Compound & Symmetry & Functional & Remark & Result \\
\hline
Cs2K2OIBr & I4mm & MACE-MPA-0 (machine-learned potential) & without LO-TO splitting & ω$_{max}$(Γ) 243 cm⁻¹ \\
Ba$_4$PC & P2/m, #10 & HSE06 & doubtful: it includes the strain energy of another functional's geometry & E$_{form}$ -0.17 eV per atom \\